r2SCAN+rVV10 gives SnCu3BiS4 [P3] a magnetic moment of 0.00 Bohr magnetons per atom. r²SCAN gives Ni6Ir [C2/m] a calculated Eg of 0.00 eV.